Hf2WAl3 in R-3m
functional: SevenNet-l3i5 (machine-learned potential)
shear modulus (VRH average): 52.73 GPa
Young's modulus (Voigt–Reuss–Hill average): 136.4 GPa
C$_{11}$: 189.2 GPa
C$_{12}$: 94.30 GPa
C$_{13}$: 66.32 GPa
C$_{33}$: 166.6 GPa

WAlO$_{4}$ in C2/m, No. 12
functional: PET-OMAD-S (machine-learned potential)
shear modulus (VRH average): 142.4 GPa
Young's modulus (Voigt–Reuss–Hill average): 357.8 GPa
Poisson's ratio (Hill): 0.256
longitudinal sound velocity v$_{l}$ (polycrystalline): 7.532 km s⁻¹
transverse elastic wave velocity in the polycrystal: 4.312 km s⁻¹
Debye temperature derived from elastic moduli: 663.6 K

Bi$_{3}$ScS$_{3}$Te$_{3}$ in Pm, No. 6
functional: rVV10
shear modulus (VRH average): 18.40 GPa
Young's modulus (Voigt–Reuss–Hill average): 46.36 GPa
Poisson's ratio (Hill): 0.260

Mn$_{4}$Al$_{3}$Si in P4/mmm, No. 123
functional: PET-OMat-S (machine-learned potential)
shear modulus (VRH average): 57.61 GPa
Young's modulus (Voigt–Reuss–Hill average): 153.7 GPa
C$_{11}$: 185.0 GPa
C$_{12}$: 145.9 GPa
C$_{13}$: 138.0 GPa
C$_{33}$: 174.9 GPa

InAl$_{7}$N$_{5}$As$_{3}$ in Pm, No. 6
functional: MACE-MPA-0 (machine-learned potential)
shear modulus (VRH average): 41.40 GPa
Young's modulus (Voigt–Reuss–Hill average): 111.2 GPa
highest zone-center phonon frequency of the computed cell: 693.6 cm-1
Poisson's ratio (Hill): 0.343
Vickers hardness H$_{V}$ from an empirical formula: 6.251 GPa
longitudinal sound velocity v$_{l}$ (polycrystalline): 6.509 km s⁻¹

W2Ru3Pt3 in P-6m2
functional: PET-OMat-S (machine-learned potential)
shear modulus (VRH average): 137.6 GPa
Young's modulus (Voigt–Reuss–Hill average): 356.4 GPa
C$_{11}$: 459.3 GPa
C$_{12}$: 200.0 GPa
C$_{13}$: 186.9 GPa
C$_{33}$: 555.6 GPa

Ba2AgCuSb2 in P-6m2
functional: PBEsol
shear modulus (VRH average): 29.40 GPa
Young's modulus (Voigt–Reuss–Hill average): 73.18 GPa
C$_{11}$: 104.1 GPa
C$_{12}$: 35.85 GPa
C$_{13}$: 27.83 GPa
C$_{33}$: 58.44 GPa

ZrPdTe$_{4}$ in P$\bar{3}$m1, No. 164
functional: PET-OMat-S (machine-learned potential)
shear modulus (VRH average): 14.03 GPa
Young's modulus (Voigt–Reuss–Hill average): 36.42 GPa
C$_{11}$: 75.69 GPa
C$_{12}$: 28.24 GPa
C$_{13}$: 18.49 GPa
C$_{33}$: 27.91 GPa

RbBaSrO$_{6}$I in R3, No. 146
functional: PBEsol
shear modulus (VRH average): 22.14 GPa
Young's modulus (Voigt–Reuss–Hill average): 57.37 GPa
C$_{11}$: 74.59 GPa
C$_{12}$: 19.21 GPa
C$_{13}$: 36.79 GPa

PtPbAsO$_{6}$ in P312, No. 149
functional: MACE-MPA-0 (machine-learned potential)
shear modulus (VRH average): 41.94 GPa
Young's modulus (Voigt–Reuss–Hill average): 105.6 GPa
C$_{11}$: 197.6 GPa
C$_{12}$: 81.19 GPa
C$_{13}$: 31.43 GPa
C$_{33}$: 74.04 GPa

SbInSe$_{2}$ in Cm, No. 8
functional: PET-OMAD-S (machine-learned potential)
shear modulus (VRH average): 13.53 GPa
Young's modulus (Voigt–Reuss–Hill average): 36.29 GPa
Poisson's ratio (Hill): 0.341
longitudinal sound velocity v$_{l}$ (polycrystalline): 3.016 km s⁻¹
transverse elastic wave velocity in the polycrystal: 1.482 km s⁻¹
Debye temperature derived from elastic moduli: 166.0 K

Ta2CO in P3m1
functional: MACE-MPA-0 (machine-learned potential)
shear modulus (VRH average): 32.44 GPa
Young's modulus (Voigt–Reuss–Hill average): 92.38 GPa
C$_{11}$: 238.0 GPa
C$_{12}$: 157.3 GPa
C$_{13}$: 198.7 GPa
C$_{33}$: 278.4 GPa